Simulation summary

## MgYSc4 (#123)
PBEsol results
second-order elastic constant C33: 61.62 GPa
second-order elastic constant C44: 46.10 GPa
Voigt-Reuss-Hill Poisson ratio ν_VRH: 0.275
isotropic aggregate VP: 5.094 km/s
transverse acoustic velocity vT in polycrystalline form: 2.839 km/s
ΘD (elastic): 323.6 K

## Ti2VO6 (P42/mnm), neutral Ti vacancy, 36-atom cell, from the pure elements
HSE06 results
remark: doubtful: it includes the strain energy of another functional's geometry
ΔEf: 9.9 eV

## BaYPt2 (P4/mmm), (110) surface, 7.5 Å film
PBEsol results
remark: doubtful
electronic DOS in a window of about ±0.2 eV centered on the Fermi energy: 0.567 states/eV per atom

## Pd5Ag7 (100) (#12), 19.3 Å thick layer
optPBE-vdW results
remark: doubtful: it includes the strain energy of another functional's geometry
γ_surf: 1.2 J/m2

## FePt2Ni6 (001) (#12), 7.2 Å thick layer
PBEsol results
E_vac − EF: 5.1 eV

## Si2Se, neutral Se-on-Si antisite defect (next to 2 Se and 2 Si) in a sheet, 24-site supercell
BLYP results
remark: doubtful
ionisation energy: 4.5 eV

## Al2S2Se (#12), free-standing 2D crystal, 4-layer-thick film
LDA results
harmonic mean of the directional hole effective masses: 0.407 m_0

## WPtCu (#129), neutral H interstitial, 54-atom supercell, elemental reference states
HSE06 results
remark: doubtful: it includes the strain energy of another functional's geometry
ΔEf: 0.1 eV

## In3GaTe4 (11-20) (#166), 10.7 Å thick layer
HSE06 results
remark: doubtful: it includes the strain energy of another functional's geometry
γ_surf: 0.2 J/m2

## Zn3SSeTe (#6), Bi on the Te site (site 1 of 2), 1 out of 4
HSE06 results
theoretical maximum bandgap in the neighbourhood of the Fermi energy: 0.631 eV
theoretical ε(lowest unoccupied) − ε(highest occupied): 0.000 eV

## Zr2PtPdAl2 (#187), Au on the Pd site, 1 out of 6
HSE06 results
remark: doubtful
energy of substitution: 0.4 eV

## Au4Al3 (110) (#139), 12.2 Å thick layer
SCAN+rVV10 results
remark: doubtful
electronic DOS in a window of about ±0.2 eV centered on the Fermi energy: 0.292 states/eV per atom